DFT results

| crystal | system | functional | d(Ni-C) to the leaving ligand in the reactant [angstrom] | sum of Wiberg-Mayer bond orders to the leaving ligand | relaxed force constant of the dissociating bond [N/m] | Bader charge of the leaving ligand in the reactant [e] | electronic dissociation energy to unrelaxed fragments [kJ/mol] |
|---|---|---|---|---|---|---|---|
| gas-phase reaction Ni(C2Me2)(CO)3 → Ni(C2Me2)(CO)2 + CO | C2Me2: 2-butyne | PBE0-D3(BJ) | 1.802 | 0.64 | 201 | -0.17 | 148 |